Compound, System, Theory, Remark, BE(Ir 4f7/2) relative to the Fermi edge with single-line experimental calibration [eV], ΔBE(Ir 4f7/2) vs. the substrate peak [eV], Initial-state contribution to the Ir 4f7/2 core-level shift relative to the substrate peak [eV], Final-state (screening) contribution to the Ir 4f7/2 binding energy shift from the substrate line [eV]
0.25 ML O(fcc)/Ir(111)-(2×2), "surface Ir atom (bonded to 9 Ir, and to I of the adsorbate; 1.2 Å below the adsorbate-free surface's top heavy atom; one of 2 alike) beside reacted SiH2I2 (split into HISi (on Ir and O), OH (with O from the slab, with no bond to the surface) and I (on Ir)), surface coverage 0.98 nm⁻²", r2SCAN ΔSCF on r2SCAN+rVV10 geometries, "its lab check passed, but had no case like this; other products may be lower", 60.31, -0.50, -0.51, 0.01